{"formula": "BaGdTe2", "sg": "P63/mmc", "xc": "r2SCAN", "E_form [eV per atom]": -1.8}
{"formula": "Na2W4O13", "sg": "P-1", "xc": "r2SCAN", "E_form [eV per atom]": -2.3}